First-principles data

Within SevenNet-0 (machine-learned potential), tetragonal ScTiHf2Pd12 (#139) is found to have a volume of 15.9 Å³ per atom. a monoclinic Zr2NiCu(1 0 0) slab (#11) (t_film = 9.9 Å) was studied in vdW-DF-C09, where its density of states within about 0.2 eV of the Fermi level equals 0.991 states/eV per atom. A (001)-oriented film of CoNi2Al2 (around 7 Å in thickness, indices relative to the ordered structure's axes) was studied in HSE, where its density of states within about 0.2 eV of the Fermi level equals 0.400 states/eV per atom. A Mg atom occupying an In lattice site (next to 4 Ag and 6 Au) in monoclinic Au3Ag2In3 (#12) (site fraction 1/9) was studied in HSE (remark: doubtful: it includes the strain energy of another functional's geometry), where its substitution energy equals -0.79 eV. monoclinic Ba3Zn2NiO6 (#5) was studied in HSE, where its transverse speed of sound in a polycrystal equals 2.502 km/s and its elastic Debye temperature equals 326.2 K. Within SevenNet-0 (machine-learned potential), cubic Ti4Ni3PtGe4 (#215) is found to have a shear modulus (Hill average) of 31.23 GPa, a Young's modulus (Hill average) of 87.08 GPa, a highest zone-centre vibration of the computed cell of 256.9 cm⁻¹, an energy of mixing from TiPtGe and TiNiGe in the F-43m structure of 8.418 meV/atom, a Poisson's ratio (Hill average) of 0.394 and a longitudinal speed of sound in a polycrystal of 4.913 km/s. Within PET-OMat-S (machine-learned potential), MnGaAl2 (I4/mmm) (remark: without LO-TO splitting) is found to have a highest zone-center phonon of 378 cm⁻¹. K3Cl2I (P-3m1) was studied in DFT-LDA (remark: doubtful: it includes the strain energy of another functional's geometry), where its formation energy equals -2.02 eV per atom. triclinic ordered Hf2.5Ti1.5Ru (#1) was studied in GGA-PBEsol, where its calculated band gap equals 0.00 eV. A Rb atom occupying a Ba lattice site in orthorhombic BaSnO3 (barium stannate) (#74) (site fraction 1/6) was studied in optB88-vdW (remark: doubtful: it includes the strain energy of another functional's geometry), where its substitution energy equals 4.66 eV. Within PET-MAD-S 1.6+D3(BJ) (machine-learned potential), tetragonal CsNa2TaS4 (#121) is found to have a shear modulus (Hill average) of 9.73 GPa, a Young's modulus (Hill average) of 25.88 GPa, an elastic constant C11 of 47.32 GPa, an elastic constant C12 of 21.84 GPa, an elastic constant C13 of 15.05 GPa and an elastic constant C33 of 34.18 GPa. orthorhombic SrBiAs (#63) was studied in HSE, where its calculated band gap equals 0.00 eV. orthorhombic La2ScRh4Si3 (#21) was studied in r²SCAN, where its density of states within about 0.4 eV of the Fermi level equals 0.557 states/eV per atom. Within PET-OMat-S (machine-learned potential), an orthorhombic ordered LaP0.2As0.8(0 1 0) slab (#71) (t_film = 12.2 Å) is found to have a surface energy of 0.56 J/m². Within HSE, a La atom occupying a Zr lattice site in trigonal ZrWMo2S8 (#156) (site fraction 1/4) (remark: doubtful: it includes the strain energy of another functional's geometry) is found to have a substitution energy of 2.46 eV. A Tl atom occupying an In lattice site (9-fold site) in trigonal La3NiIn5 (#157) (site fraction 1/15) was studied in SG4 (remark: doubtful: it includes the strain energy of another functional's geometry), where its substitution energy equals 0.17 eV. Within rev-vdW-DF2, a Sb atom occupying a S lattice site (next to 3 Mo) in hexagonal MoTaS4 (#187) (site fraction 1/16) is found to have a density of states within about 0.4 eV of the Fermi level of 0.522 states/eV per atom. Within rev-vdW-DF2, a two-dimensional structure of monoclinic ordered W0.5Mo0.5S2 (#7) (2L) is found to have a hole mass (harmonic mean over directions) of 1.071 m_e. Within r²SCAN, a monoclinic MnZrS3(0 0 1) slab (#11) (t_film = 14.4 Å) is found to have a largest spin moment on one atom of 4.433 μB. Within WC, a trigonal Zr2N2S(11-20) slab (#164) (t_film = 5.4 Å) is found to have an ionization energy of 3.90 eV. Within r²SCAN, a neutral Ni vacancy (next to 7 Cu, 1 Ni and 4 Pt) in Pt4Ni3Cu9 (Amm2) (32-atom cell) is found to have a density of states within about 0.4 eV of the Fermi level of 0.589 states/eV per atom, a spin polarisation near the Fermi level of -32.77 %, a net spin moment of the cell of 5.333 μB and a largest spin moment on one atom of 0.888 μB. Within DD-RSH-CAM, a neutral Co interstitial in trigonal K2AgCoH6 (#164) (periodic cell with 30 atoms) is found to have a calculated widest gap near the Fermi level of 2.133 eV, a calculated gap between filled and empty levels of 2.133 eV, a net spin moment of the cell of 3 μB and a largest spin moment on one atom of 1.508 μB. triclinic BaAg10Zn2 (#2) was studied in DFT-LDA, where its density of states within about 0.4 eV of the Fermi level equals 0.327 states/eV per atom. Within GGA-PBEsol, an Ag atom occupying a Cu lattice site in orthorhombic Cu2CdGeSe2Te2 (#42) (Ag doping level: 25%) is found to have a density of states within about 0.4 eV of the Fermi level of 0.149 states/eV per atom. Within PET-OMat-S (machine-learned potential), a Br atom occupying a Se lattice site in rhombohedral ordered Mg0.5Zn0.5Se0.5Te0.5 (#160) (site fraction 1/16) is found to have a substitution energy of 0.38 eV. a monoclinic Co3AlSi5(1 0 0) slab (#15) (t_film = 11.4 Å) was studied in HSEsol, where its calculated band gap equals 0.00 eV. monoclinic BaScAuS3 (#11) was studied in HSE, where its shortest distance between two atoms equals 2.491 Å. a tetragonal V5Ir4Pt(1 1 0) slab (#123) (t_film = 7.7 Å) was studied in GGA-PBEsol, where its calculated band gap equals 0.00 eV. A neutral Al vacancy in tetragonal SrMgIn2Al (#119) (periodic cell with 25 atoms) was studied in r²SCAN, where its density of states within about 0.4 eV of the Fermi level equals 0.371 states/eV per atom. Within r²SCAN, a tetragonal Ti3Sb(1 0 1) slab (#140) (t_film = 4.6 Å) is found to have a surface energy of 1.44 J/m². tetragonal CeNi2P2 (#139) was studied in r2SCAN-L, where its calculated band gap equals 0.00 eV. Within HSE, orthorhombic ordered Sr0.5Ca0.5Mg2Ag (#25) (remark: doubtful: it includes the strain energy of another functional's geometry) is found to have a formation energy of -0.15 eV per atom.